Sr2GeS4 [No. 11] | r2SCAN+rVV10 | VB1–VB2 splitting: 0.19 eV
NaLi2IrCl6 [No. 146] | DFT-r2SCAN | VB1–VB2 splitting: 0.02 eV
Ba2ZnSi2S7 [No. 15] | r2SCAN+rVV10 | VB1–VB2 splitting: 0.02 eV
Sr3In2F12 [No. 127] | DFT-r2SCAN | VB1–VB2 splitting: 0.00 eV
RbV3O6(SeO3)2 [No. 173] | DFT-r2SCAN | VB1–VB2 splitting: 0.00 eV
Ca2Ni3O8 [No. 12] | r2SCAN+U | VB1–VB2 splitting: 0.16 eV
baylissite (K2Mg(CO3)2·4H2O) | r2SCAN+rVV10 | VB1–VB2 splitting: 0.00 eV
BaPtTeO6 [No. 149] | DFT-r2SCAN | VB1–VB2 splitting: 0.09 eV
CoAuS2 [No. 13] | DFT-r2SCAN | VB1–VB2 splitting: 0.72 eV
AcAgOSe [No. 129] | DFT-r2SCAN | VB1–VB2 splitting: 0.00 eV
C15H9F5N2O [No. 2] | r2SCAN+rVV10 | VB1–VB2 splitting: 0.04 eV
Bi11O16(PO4) [No. 1] | DFT-r2SCAN | VB1–VB2 splitting: 0.08 eV
NaCuF4 [No. 14] | DFT-r2SCAN | VB1–VB2 splitting: 0.24 eV
Cs2RbTaPo4 [I-42m] | r2SCAN+rVV10 | VB1–VB2 splitting: 0.00 eV
RbTlCu2Br4 [No. 23] | r2SCAN+rVV10 | VB1–VB2 splitting: 0.33 eV
NaNbO3 [No. 33] | DFT-r2SCAN | VB1–VB2 splitting: 0.00 eV
ordered Rb0.5Na1.5AgBi [No. 6] | r2SCAN+rVV10 | VB1–VB2 splitting: 0.09 eV
Ba2SrWO6 [No. 87] | DFT-r2SCAN | VB1–VB2 splitting: 0.04 eV
Cu2ICl [I-42d] | DFT-r2SCAN | VB1–VB2 splitting: 0.00 eV
CO2 [P42/mnm] | r2SCAN+rVV10 | VB1–VB2 splitting: 0.00 eV
SrGaGeH [No. 156] | DFT-r2SCAN | VB1–VB2 splitting: 0.00 eV
NaSrYCl6 [No. 163] | r2SCAN+rVV10 | VB1–VB2 splitting: 0.01 eV
Ba3NdIrO6 [No. 167] | DFT-r2SCAN | VB1–VB2 splitting: 0.00 eV
Rb3Na2PbF9 [P-3m1] | DFT-r2SCAN | VB1–VB2 splitting: 0.00 eV